Computed values

Ba$_2$Mg$_2$AgAu$_3$Zn$_2$ (space group #5); MACE-MPA-0 (machine-learned potential) (remark: without LO-TO splitting); highest optical phonon frequency at Γ 195 1/cm
Mg$_2$Fe$_3$Al (space group #166); PET-OMat-S (machine-learned potential) (remark: without LO-TO splitting); highest optical phonon frequency at Γ 405 1/cm